DFT results

H-covered Ge(110), reaction GeCl2(g) + H* → GeHCl2* (insertion in a surface bond) at a surface Ge atom, 1.36 nm² cell by r2SCAN+rVV10 -> ZPE shift of the forward reaction barrier, from the adsorbed state -0.03 eV, zero-point energy correction to the transition-state energy relative to the separated reactants -0.02 eV, ZPE(adsorbed state before reaction) − ZPE(separated reactants) 0.01 eV, ΔE_ZPE of the product state, referenced to the separated reactants 0.05 eV